Relaxed structures from a DFT study of S on C's site at the 90° Shockley partial in C (Fd-3m)

They can include metastable forms and reference structures, such as a clean host or a free molecule. Learned potentials proposed many of the starting structures, and made any amorphous part.

The defect in the dipole's cell (C575S, charge +2), relaxed in r2SCAN:
576
Lattice="12.3639 -12.4029 0.0097 13.8274 12.4029 -0.0127 0 0 10.0687" pbc="T T T"
C 12.927 -10.569 0.016
C 14.338 -10.036 0.017
C 9.92 -8.517 0.015
C 14.278 -8.493 0.012
C 11.369 -7.989 0.013
C 15.702 -7.961 0.009
C 6.919 -6.454 0.012
C 11.343 -6.437 0.01
C 15.689 -6.435 0.008
C 8.397 -5.922 0.004
C 12.801 -5.923 0.009
C 12.82 -4.378 0.008
C 17.146 -4.412 0.007
C 14.286 -3.873 0.007
C 18.593 -3.931 0.019
C 5.4 -3.845 0.004
C 9.898 -3.84 0.006
C 18.63 -2.402 0.03
C 22.833 -2.432 0.003
C 9.96 -2.287 0.008
C 14.354 -2.33 0.005
C 2.36 -1.813 0.016
C 11.478 -1.789 0.007
C 2.197 -0.247 0.033
C 11.628 -0.245 0.017
C 0.709 0.264 0.016
C 4.98 0.317 0.046
C 13.114 0.26 0.004
C 13.249 1.805 0.005
C 22.406 1.754 0.023
C 4.833 1.892 0.007
C 8.997 1.929 0.018
C 14.735 2.315 0.003
C 23.834 2.332 0.009
C 10.429 2.376 0.007
C 10.485 3.9 0.005
C 14.809 3.861 0.003
C 19.248 3.854 0.028
C 11.931 4.394 0.003
C 16.292 4.371 0.005
C 20.76 4.36 0.012
C 7.638 5.944 -0.002
C 11.954 5.925 0.003
C 16.313 5.927 0.002
C 9.08 6.431 0.012
C 13.399 6.44 0.001
C 17.784 6.45 0.005
C 9.078 7.939 0.025
C 13.383 7.981 -0.001
C 17.766 8.014 -0.002
C 10.505 8.454 -0.001
C 14.821 8.506 -0.002
C 14.758 10.052 -0.002
C 11.861 10.536 -0.009
C 20.076 -1.961 0.123
C 8.775 0.446 0.174
C 19.15 2.276 0.15
C 20.418 -0.491 0.443
C 7.273 0.458 0.843
C 21.907 -0.459 1.098
C 6.946 1.944 1.139
C 7.662 -3.811 1.234
C 7.674 -2.231 1.203
C 9.264 -1.739 1.25
C 18.093 -0.325 1.236
C 15.29 0.24 1.243
C 8.326 2.474 1.249
C 5.481 4.457 1.231
C 10.759 -10.589 1.275
C 12.182 -10.051 1.275
C 12.111 -8.504 1.271
C 16.425 -8.47 1.262
C 9.153 -8.022 1.271
C 13.547 -7.981 1.27
C 9.131 -6.446 1.266
C 13.526 -6.439 1.268
C 17.841 -6.441 1.255
C 19.284 -5.96 1.266
C 6.178 -5.933 1.272
C 10.605 -5.924 1.268
C 14.972 -5.925 1.266
C 19.291 -4.461 1.278
C 10.619 -4.364 1.267
C 14.992 -4.391 1.265
C 6.17 -4.343 1.26
C 20.724 -3.979 1.316
C 12.104 -3.86 1.268
C 16.444 -3.895 1.265
C 16.503 -2.358 1.262
C 3.13 -2.319 1.275
C 12.171 -2.313 1.268
C 22.124 -1.957 1.264
C 17.954 -1.885 1.271
C 4.589 -1.76 1.283
C 13.661 -1.808 1.263
C 13.795 -0.264 1.256
C 4.436 -0.198 1.343
C 9.516 -0.19 1.312
C 24.746 0.242 1.251
C 2.892 0.293 1.304
C 10.973 0.282 1.283
C 11.1 1.831 1.269
C 15.432 1.785 1.259
C 2.714 1.855 1.269
C 21.545 2.229 1.275
C 12.562 2.329 1.266
C 16.948 2.283 1.27
C 4.101 2.403 1.26
C 17.017 3.844 1.264
C 21.496 3.824 1.265
C 12.633 3.871 1.263
C 8.346 3.958 1.258
C 9.784 4.423 1.263
C 14.098 4.381 1.261
C 18.514 4.358 1.287
C 9.8 5.933 1.268
C 14.122 5.926 1.26
C 18.528 5.936 1.268
C 11.237 6.437 1.263
C 15.582 6.444 1.26
C 11.226 7.962 1.263
C 15.564 7.997 1.258
C 12.65 8.49 1.258
C 17.019 8.53 1.259
C 12.594 10.03 1.253
C 14.004 10.566 1.255
C 13.858 12.136 1.256
C 20.724 -2.487 1.358
C 19.889 1.69 1.37
C 19.546 0.147 1.476
C 7.37 -0.158 2.317
C 22.495 0.194 2.446
C 6.205 2.469 2.435
C 12.929 -10.569 2.532
C 14.339 -10.034 2.535
C 9.908 -8.527 2.528
C 14.278 -8.494 2.529
C 11.363 -7.994 2.528
C 15.702 -7.968 2.525
C 6.918 -6.46 2.528
C 11.34 -6.441 2.526
C 15.687 -6.442 2.524
C 8.392 -5.921 2.521
C 12.8 -5.925 2.526
C 17.124 -5.94 2.518
C 12.82 -4.38 2.525
C 17.137 -4.429 2.523
C 8.396 -4.337 2.511
C 18.576 -3.966 2.528
C 14.285 -3.874 2.523
C 5.432 -3.815 2.524
C 9.892 -3.835 2.526
C 18.595 -2.481 2.538
C 22.83 -2.411 2.53
C 9.944 -2.277 2.53
C 14.352 -2.332 2.521
C 5.391 -2.218 2.515
C 2.352 -1.815 2.529
C 11.471 -1.786 2.532
C 15.817 -1.835 2.517
C 7.021 -1.697 2.451
C 15.941 -0.287 2.504
C 24.041 -0.297 2.483
C 2.191 -0.246 2.538
C 11.621 -0.244 2.546
C 17.399 0.186 2.477
C 0.713 0.264 2.522
C 13.117 0.261 2.53
C 17.643 1.736 2.542
C 13.251 1.805 2.524
C 22.34 1.758 2.504
C 4.808 1.942 2.526
C 8.965 1.877 2.517
C 14.738 2.313 2.52
C 23.802 2.321 2.511
C 10.414 2.353 2.524
C 10.476 3.889 2.522
C 14.811 3.861 2.519
C 6.202 3.965 2.473
C 11.927 4.388 2.521
C 16.296 4.37 2.521
C 20.754 4.352 2.527
C 7.632 4.452 2.509
C 11.952 5.921 2.52
C 16.317 5.93 2.518
C 7.639 5.951 2.521
C 9.082 6.432 2.532
C 13.397 6.438 2.518
C 17.791 6.457 2.522
C 9.08 7.936 2.547
C 13.382 7.98 2.516
C 17.777 8.031 2.515
C 10.502 8.462 2.526
C 14.818 8.505 2.515
C 14.754 10.051 2.513
C 11.853 10.543 2.509
C 19.977 -1.953 2.649
C 8.822 0.317 2.553
C 19.24 2.234 2.601
C 19.259 3.82 2.556
C 5.029 0.445 2.698
C 19.648 -0.466 2.946
C 6.52 0.453 3.376
C 18.142 -0.452 3.613
C 21.948 -0.322 3.74
C 6.849 1.932 3.671
C 10.743 -10.591 3.782
C 12.174 -10.053 3.787
C 12.107 -8.506 3.787
C 16.424 -8.465 3.788
C 9.16 -8.007 3.786
C 13.544 -7.983 3.787
C 9.137 -6.441 3.781
C 13.524 -6.441 3.785
C 17.844 -6.44 3.775
C 19.285 -5.952 3.788
C 6.177 -5.936 3.785
C 10.607 -5.921 3.783
C 14.969 -5.929 3.783
C 10.621 -4.364 3.782
C 14.989 -4.398 3.783
C 19.292 -4.449 3.797
C 6.169 -4.347 3.779
C 20.726 -3.962 3.82
C 12.106 -3.86 3.783
C 16.436 -3.905 3.781
C 7.658 -3.813 3.769
C 16.489 -2.381 3.779
C 3.12 -2.328 3.781
C 12.175 -2.315 3.784
C 7.666 -2.228 3.751
C 17.922 -1.935 3.768
C 22.093 -1.899 3.78
C 4.558 -1.761 3.779
C 13.664 -1.808 3.78
C 9.225 -1.74 3.809
C 13.8 -0.263 3.782
C 4.287 -0.191 3.841
C 15.285 0.241 3.769
C 24.735 0.244 3.753
C 2.842 0.287 3.806
C 10.923 0.288 3.818
C 11.09 1.831 3.788
C 15.433 1.787 3.779
C 2.709 1.859 3.786
C 12.56 2.327 3.781
C 16.949 2.288 3.777
C 21.583 2.294 3.79
C 4.101 2.419 3.786
C 8.29 2.393 3.759
C 17.019 3.845 3.779
C 8.328 3.922 3.767
C 12.632 3.87 3.779
C 21.525 3.85 3.78
C 9.774 4.405 3.779
C 14.097 4.38 3.777
C 18.517 4.355 3.791
C 5.484 4.454 3.752
C 9.794 5.924 3.785
C 14.122 5.925 3.776
C 18.528 5.933 3.781
C 11.235 6.43 3.779
C 15.581 6.443 3.776
C 11.225 7.956 3.778
C 15.563 7.994 3.773
C 12.649 8.49 3.774
C 17.014 8.526 3.773
C 12.593 10.034 3.769
C 14.006 10.567 3.77
C 13.86 12.136 3.761
C 20.718 -2.457 3.853
C 9.37 -0.194 3.858
C 20.126 1.723 3.855
C 20.497 0.174 3.986
C 6.428 -0.177 4.83
C 12.926 -10.569 5.049
C 9.913 -8.522 5.044
C 14.278 -8.492 5.046
C 11.365 -7.991 5.045
C 15.702 -7.961 5.043
C 6.919 -6.458 5.044
C 11.341 -6.438 5.043
C 15.689 -6.435 5.042
C 8.395 -5.924 5.037
C 12.8 -5.924 5.043
C 17.13 -5.93 5.036
C 12.819 -4.379 5.042
C 17.147 -4.411 5.041
C 8.401 -4.346 5.027
C 14.286 -3.873 5.041
C 5.401 -3.845 5.037
C 9.898 -3.841 5.039
C 22.828 -2.424 5.033
C 5.342 -2.29 5.028
C 9.96 -2.287 5.042
C 14.354 -2.33 5.039
C 2.36 -1.813 5.05
C 11.478 -1.79 5.041
C 15.826 -1.836 5.032
C 6.797 -1.723 4.962
C 15.99 -0.293 5.002
C 24.089 -0.29 5.013
C 17.546 0.191 4.959
C 22.642 0.188 4.979
C 0.708 0.264 5.049
C 13.114 0.259 5.037
C 17.684 1.738 5.003
C 13.248 1.805 5.039
C 22.372 1.761 5.035
C 4.833 1.892 5.041
C 19.247 2.232 5.045
C 14.734 2.314 5.033
C 23.812 2.331 5.036
C 6.207 2.45 4.968
C 10.429 2.376 5.041
C 19.263 3.822 5.043
C 10.484 3.9 5.039
C 14.81 3.861 5.035
C 6.198 3.955 5.001
C 7.631 4.442 5.024
C 11.931 4.394 5.037
C 16.293 4.37 5.033
C 20.755 4.356 5.036
C 7.638 5.945 5.032
C 11.954 5.925 5.037
C 16.314 5.927 5.034
C 9.08 6.433 5.045
C 13.398 6.441 5.035
C 17.784 6.45 5.035
C 13.383 7.982 5.033
C 17.766 8.014 5.032
C 10.502 8.459 5.032
C 14.82 8.507 5.032
C 14.757 10.053 5.032
C 11.856 10.54 5.024
C 14.337 -10.036 5.051
C 18.594 -3.929 5.053
C 18.631 -2.4 5.06
C 20.075 -1.94 5.148
C 2.196 -0.246 5.067
C 11.628 -0.245 5.051
C 4.98 0.317 5.081
C 8.997 1.929 5.052
C 9.077 7.941 5.058
C 8.775 0.446 5.208
C 20.405 -0.46 5.437
C 7.273 0.458 5.877
C 21.9 -0.451 6.12
C 7.674 -2.231 6.237
C 6.946 1.944 6.173
C 10.759 -10.588 6.298
C 12.182 -10.05 6.305
C 12.111 -8.504 6.303
C 16.425 -8.47 6.296
C 9.153 -8.021 6.301
C 13.547 -7.981 6.303
C 9.131 -6.446 6.298
C 13.526 -6.439 6.301
C 17.841 -6.441 6.289
C 19.284 -5.959 6.3
C 6.178 -5.933 6.301
C 10.605 -5.923 6.302
C 14.972 -5.925 6.3
C 19.291 -4.46 6.31
C 10.619 -4.363 6.301
C 14.992 -4.391 6.299
C 6.17 -4.343 6.293
C 20.722 -3.975 6.346
C 12.104 -3.859 6.301
C 16.444 -3.895 6.298
C 7.663 -3.811 6.268
C 16.503 -2.358 6.295
C 3.13 -2.319 6.309
C 12.171 -2.313 6.302
C 17.953 -1.886 6.302
C 22.119 -1.95 6.294
C 4.59 -1.76 6.317
C 13.662 -1.808 6.297
C 9.264 -1.739 6.284
C 13.795 -0.264 6.29
C 18.094 -0.325 6.264
C 9.516 -0.19 6.346
C 15.291 0.24 6.272
C 24.744 0.243 6.28
C 2.892 0.293 6.338
C 10.973 0.282 6.317
C 19.888 1.695 6.329
C 11.1 1.831 6.303
C 15.433 1.784 6.283
C 2.714 1.855 6.303
C 21.545 2.23 6.295
C 12.562 2.329 6.299
C 16.95 2.283 6.273
C 4.101 2.403 6.294
C 8.326 2.474 6.283
C 17.018 3.843 6.288
C 21.497 3.825 6.29
C 12.633 3.871 6.296
C 8.346 3.959 6.292
C 9.784 4.423 6.297
C 14.098 4.381 6.294
C 18.514 4.358 6.291
C 5.481 4.457 6.265
C 9.8 5.933 6.302
C 14.122 5.926 6.294
C 18.528 5.936 6.294
C 11.236 6.437 6.296
C 15.582 6.444 6.292
C 11.226 7.962 6.294
C 15.564 7.997 6.292
C 12.649 8.49 6.291
C 17.019 8.53 6.292
C 12.593 10.031 6.285
C 14.004 10.566 6.288
C 13.857 12.136 6.288
C 20.721 -2.481 6.381
C 4.436 -0.198 6.378
C 19.549 0.15 6.488
C 7.37 -0.158 7.351
C 8.396 -4.335 7.545
C 5.391 -2.218 7.549
C 7.021 -1.697 7.485
C 15.94 -0.286 7.536
C 24.047 -0.299 7.515
C 17.399 0.186 7.502
C 22.505 0.187 7.472
C 22.374 1.755 7.512
C 14.739 2.314 7.55
C 19.14 2.284 7.49
C 23.824 2.325 7.537
C 6.205 2.469 7.47
C 6.202 3.965 7.507
C 16.295 4.371 7.55
C 7.632 4.452 7.543
C 13.382 7.979 7.55
C 17.777 8.031 7.549
C 14.818 8.505 7.549
C 14.754 10.05 7.547
C 11.855 10.541 7.54
C 12.93 -10.569 7.564
C 14.339 -10.034 7.568
C 9.916 -8.521 7.557
C 14.278 -8.494 7.562
C 11.368 -7.991 7.56
C 15.702 -7.968 7.559
C 6.918 -6.455 7.56
C 11.342 -6.438 7.559
C 15.687 -6.443 7.558
C 8.395 -5.919 7.554
C 12.801 -5.924 7.56
C 17.123 -5.941 7.552
C 12.82 -4.38 7.559
C 17.136 -4.431 7.557
C 18.574 -3.969 7.562
C 14.286 -3.873 7.557
C 5.432 -3.815 7.557
C 9.893 -3.834 7.56
C 18.591 -2.486 7.57
C 22.832 -2.415 7.557
C 9.944 -2.276 7.564
C 14.353 -2.331 7.555
C 2.352 -1.816 7.563
C 11.472 -1.786 7.566
C 15.817 -1.835 7.551
C 2.191 -0.246 7.572
C 11.622 -0.243 7.58
C 0.714 0.264 7.555
C 8.822 0.317 7.588
C 13.118 0.261 7.564
C 17.607 1.743 7.551
C 13.252 1.805 7.557
C 4.808 1.942 7.56
C 8.965 1.877 7.551
C 10.415 2.353 7.559
C 10.476 3.89 7.556
C 14.811 3.861 7.551
C 19.245 3.852 7.57
C 11.927 4.388 7.555
C 20.76 4.357 7.55
C 11.952 5.921 7.554
C 16.316 5.93 7.55
C 7.638 5.951 7.554
C 9.082 6.432 7.565
C 13.397 6.438 7.552
C 17.791 6.456 7.552
C 9.08 7.936 7.578
C 10.503 8.46 7.557
C 19.977 -1.97 7.673
C 5.029 0.445 7.732
C 19.651 -0.497 7.961
C 6.52 0.453 8.41
C 18.14 -0.448 8.646
C 6.849 1.932 8.705
C 10.754 -10.593 8.816
C 12.18 -10.053 8.822
C 12.109 -8.505 8.821
C 16.423 -8.465 8.822
C 9.178 -7.99 8.82
C 13.546 -7.982 8.821
C 9.143 -6.432 8.815
C 13.525 -6.441 8.819
C 17.843 -6.441 8.809
C 19.285 -5.953 8.822
C 6.177 -5.935 8.819
C 10.611 -5.916 8.818
C 14.969 -5.928 8.817
C 19.292 -4.451 8.831
C 10.623 -4.361 8.817
C 14.989 -4.397 8.817
C 6.169 -4.346 8.813
C 12.107 -3.858 8.817
C 16.436 -3.906 8.815
C 7.658 -3.812 8.804
C 16.488 -2.38 8.814
C 3.12 -2.328 8.815
C 12.176 -2.314 8.818
C 7.666 -2.228 8.786
C 17.923 -1.936 8.804
C 22.106 -1.92 8.814
C 4.558 -1.761 8.813
C 13.665 -1.808 8.815
C 9.225 -1.74 8.843
C 21.986 -0.351 8.776
C 13.799 -0.263 8.817
C 15.285 0.242 8.803
C 24.741 0.242 8.788
C 2.842 0.287 8.841
C 11.091 1.831 8.822
C 15.427 1.788 8.813
C 2.709 1.859 8.82
C 12.561 2.327 8.815
C 16.939 2.296 8.811
C 21.73 2.341 8.816
C 4.101 2.419 8.821
C 8.29 2.393 8.793
C 17.011 3.85 8.814
C 8.328 3.921 8.802
C 12.632 3.87 8.813
C 21.547 3.883 8.813
C 9.775 4.405 8.813
C 14.098 4.38 8.811
C 18.506 4.362 8.825
C 5.484 4.453 8.786
C 9.794 5.923 8.818
C 14.122 5.925 8.81
C 18.526 5.938 8.815
C 11.235 6.43 8.812
C 15.581 6.442 8.81
C 11.226 7.954 8.811
C 15.563 7.994 8.807
C 12.65 8.488 8.808
C 17.014 8.526 8.807
C 12.596 10.032 8.803
C 14.007 10.566 8.804
C 13.863 12.135 8.795
C 20.728 -3.969 8.853
C 20.722 -2.468 8.886
C 4.287 -0.192 8.875
C 9.37 -0.194 8.892
C 10.924 0.288 8.852
S 20.105 1.708 8.882
C 20.546 0.024 9.039
C 6.428 -0.177 9.865
C 6.797 -1.723 9.997
C 15.986 -0.293 10.038
C 17.537 0.191 10.006
C 22.657 0.177 10.022
C 6.207 2.449 10.002
C 6.197 3.955 10.035
C 17.129 -5.931 10.071
C 8.401 -4.345 10.062
C 5.342 -2.29 10.062
C 15.825 -1.836 10.067
C 24.099 -0.294 10.052
C 17.641 1.741 10.062
C 7.631 4.442 10.058
